Simulation summary

| crystal | system | theory | remark | result |
|---|---|---|---|---|
| amorphous In-Ga-Zn oxide (In:Ga:Zn = 3:2:1) | O atom (bonded to 1 In and 2 Ga; 2.49 Å from the defect) at an O vacancy holding two H (charge 0; as two H on metals; the missing O was bonded to 1 In, 1 Ga and 1 Zn; nearest metals Ga at 1.8 Å, Zn at 1.9 Å, In at 2.2 Å, Ga at 3.2 Å and Ga at 3.5 Å) | HSE06 on r2SCAN geometries | such values missed their lab check; a learned potential made the glass | ¹⁷O NMR quadrupolar coupling parameter C_Q 6.07 MHz |
| gallium zinc oxide (amorphous, 1 Ga per 2 Zn) | O atom (bonded to 2 Ga and 1 Zn at 1.85 to 2.02 Å), sample 6, generated by quenching, no defect introduced | r²SCAN | such values missed their lab check; a learned potential made the glass | ¹⁷O NMR quadrupolar coupling parameter C_Q 5.09 MHz; electric field gradient asymmetry parameter 0.23 |
| gallium zinc oxide (amorphous, 2 Ga per 1 Zn) | O atom (bonded to 2 Ga and 1 Zn; 3.75 Å from the defect) at interstitial H (charge +1; as a hydroxyl; nearest metals Ga at 2.4 Å, Zn at 2.5 Å, Ga at 2.6 Å, Ga at 3.0 Å and Ga at 3.1 Å) | HSE06 on r2SCAN geometries | such values missed their lab check; a learned potential made the glass | ¹⁷O NMR quadrupolar coupling parameter C_Q 5.39 MHz |
| amorphous oxide with a metal composition of In:Ga:Zn = 2:1:2 | O atom (bonded to 2 In, 1 Ga and 1 Zn at 1.90 to 2.39 Å), sample 5, generated by quenching, no defect introduced | HSE06 on r2SCAN geometries | such values missed their lab check; a learned potential made the glass | ¹⁷O NMR quadrupolar coupling parameter C_Q -3.14 MHz |
| indium gallium oxide (amorphous, 2 In per 1 Ga) | O atom (bonded to 3 In and 1 Ga; 3.22 Å from the defect) at an O vacancy (charge 0; the missing O was bonded to 3 In and 1 Ga; nearest metals In at 2.0 Å, In at 2.1 Å, In at 2.1 Å, Ga at 2.3 Å and Ga at 4.0 Å) | r²SCAN | such values missed their lab check; a learned potential made the glass; it may ionize in a larger cell | ¹⁷O NMR quadrupolar coupling parameter C_Q -2.22 MHz; electric field gradient asymmetry parameter 0.66 |
| amorphous oxide with a metal composition of In:Ga:Zn = 1:2:1 | O atom (neighbours Ga at 1.83 Å (which has 3 O), Ga at 1.85 Å (5 O), Ga at 1.89 Å (5 O); 2.56 Å from the defect) at an O vacancy holding two H (charge 0; as two H on metals; the missing O was bonded to 2 Ga and 1 Zn; nearest metals Zn at 1.7 Å, Ga at 1.9 Å, Ga at 2.1 Å, Ga at 3.1 Å and Zn at 3.3 Å) | r²SCAN | such values missed their lab check; a learned potential made the glass | ¹⁷O NMR quadrupolar coupling parameter C_Q 4.89 MHz; electric field gradient asymmetry parameter 0.38 |
| gallium zinc oxide (amorphous, 1 Ga per 1 Zn) | O atom (bonded to 3 Ga; 2.21 Å from the defect) at an O vacancy holding one H (charge +1; as H on metal; the missing O was bonded to 2 Ga and 1 Zn; nearest metals Ga at 1.5 Å, Ga at 2.1 Å, Zn at 2.3 Å, Ga at 3.3 Å and Ga at 3.4 Å) | HSE06 on r2SCAN geometries | such values missed their lab check; a learned potential made the glass | ¹⁷O NMR quadrupolar coupling parameter C_Q 6.52 MHz |
| indium gallium oxide (amorphous, 1 In per 2 Ga) | O atom (bonded to 2 In and 1 Ga; 3.13 Å from the defect) at an O vacancy (charge 0; the missing O was bonded to 3 In and 1 Ga; nearest metals Ga at 1.8 Å, In at 2.0 Å, In at 2.0 Å, In at 2.8 Å and In at 3.6 Å) | r²SCAN | such values missed their lab check; a learned potential made the glass | ¹⁷O NMR quadrupolar coupling parameter C_Q 5.56 MHz; electric field gradient asymmetry parameter 0.50 |
| amorphous In-Zn oxide (In:Zn = 1:5) | O atom (bonded to 4 Zn; 2.65 Å from the defect) at an O vacancy holding two H (charge 0; as two H on metals; the missing O was bonded to 4 Zn; nearest metals Zn at 1.9 Å, Zn at 1.9 Å, Zn at 2.3 Å, Zn at 2.4 Å and Zn at 3.1 Å) | r²SCAN | such values missed their lab check; a learned potential made the glass | ¹⁷O NMR quadrupolar coupling parameter C_Q 2.03 MHz; electric field gradient asymmetry parameter 0.70 |
| amorphous InGaZnO4 | O atom (bonded to 2 In, 1 Ga and 1 Zn; 3.20 Å from the defect) at an O vacancy holding one H (charge -1; as H on metal; the missing O was bonded to 1 Ga and 3 Zn; nearest metals Zn at 1.6 Å, Zn at 1.8 Å, Ga at 1.9 Å, Zn at 2.0 Å and In at 3.4 Å) | r²SCAN | such values missed their lab check; a learned potential made the glass; metals trap two of the electrons, and in HSE06 such forms are almost never as stable as charge +1 | ¹⁷O NMR quadrupolar coupling parameter C_Q -2.88 MHz; electric field gradient asymmetry parameter 0.45 |
| amorphous oxide with a metal composition of In:Ga:Zn = 1:3:6 | O atom (bonded to 2 Ga and 1 Zn; 3.08 Å from the defect) (the higher in coupling of 2 such) at an O vacancy (charge +2; the missing O was bonded to 1 Ga and 3 Zn; nearest metals Ga at 2.0 Å, Zn at 2.1 Å, Zn at 2.7 Å, Zn at 2.8 Å and Ga at 3.4 Å) | r²SCAN | such values missed their lab check; a learned potential made the glass | ¹⁷O NMR quadrupolar coupling parameter C_Q 5.63 MHz; electric field gradient asymmetry parameter 0.79 |
| indium zinc oxide (amorphous, 5 In per 1 Zn) | O atom (bonded to 4 In; 3.32 Å from the defect) at interstitial H (charge -1; as H on metal; nearest metals In at 1.8 Å, In at 2.1 Å, In at 2.8 Å, In at 3.1 Å and In at 3.2 Å) | HSE06 on r2SCAN geometries | such values missed their lab check; a learned potential made the glass; usually not the lowest form at this charge | ¹⁷O NMR quadrupolar coupling parameter C_Q 2.33 MHz |
| amorphous In-Zn oxide (In:Zn = 2:1) | O atom (bonded to 2 In and 1 Zn at 1.92 to 2.09 Å), defect-free, quenched sample 4 | r²SCAN | such values missed their lab check; a learned potential made the glass | ¹⁷O NMR quadrupolar coupling parameter C_Q 5.28 MHz; electric field gradient asymmetry parameter 0.42 |
| amorphous oxide with a metal composition of In:Ga:Zn = 3:1:1 | O atom (bonded to 1 In and 2 Zn; 3.73 Å from the defect) at interstitial H (charge +1; as a hydroxyl; nearest metals Zn at 2.4 Å, Zn at 2.4 Å, In at 2.7 Å, In at 2.9 Å and Ga at 3.0 Å) | r²SCAN | such values missed their lab check; a learned potential made the glass | ¹⁷O NMR quadrupolar coupling parameter C_Q 5.39 MHz; electric field gradient asymmetry parameter 0.66 |
| indium gallium oxide (amorphous, 1 In per 1 Ga) | O atom (bonded to 1 In and 2 Ga; 2.88 Å from the defect) at interstitial H (charge -1; as a hydroxyl; nearest metals In at 2.5 Å, In at 2.5 Å, In at 2.6 Å, In at 2.8 Å and Ga at 3.0 Å) | HSE06 on r2SCAN geometries | such values missed their lab check; a learned potential made the glass; metals trap two of the electrons, and in HSE06 such forms are almost never as stable as charge +1; includes a lasting rearrangement of the glass | ¹⁷O NMR quadrupolar coupling parameter C_Q 4.84 MHz |
| indium zinc oxide (amorphous, 1 In per 3 Zn) | O atom (bonded to 3 In and 1 Zn; 2.75 Å from the defect) at an O vacancy holding one H (charge +1; as H on metal; the missing O was bonded to 1 In and 3 Zn; nearest metals Zn at 1.8 Å, Zn at 2.0 Å, In at 2.4 Å, Zn at 2.5 Å and Zn at 3.0 Å) | HSE06 on r2SCAN geometries | such values missed their lab check; a learned potential made the glass | ¹⁷O NMR quadrupolar coupling parameter C_Q -2.74 MHz |